At the rVV10 level, ordered W0.5Mo0.5O3 [#31] shows a calculated min. direct gap of 2.236 eV.

At the GGA-PBE level, CdHgZnS3 [P3m1] (remark: without LO-TO splitting) shows a highest phonon wavenumber at q = 0 (without LO–TO splitting) of 306 cm-1.